Formula	Theory	Remark	Result
Ti(0001)–SrF2(111) interface	r2SCAN+rVV10 with HSE06 band edges	-	n-type SBH 1.82 eV
O-terminated diamond(001) covered by TiC	r2SCAN with HSE06 band edges	this method failed its lab check	n-type SBH 3.38 eV; p-type SBH 1.91 eV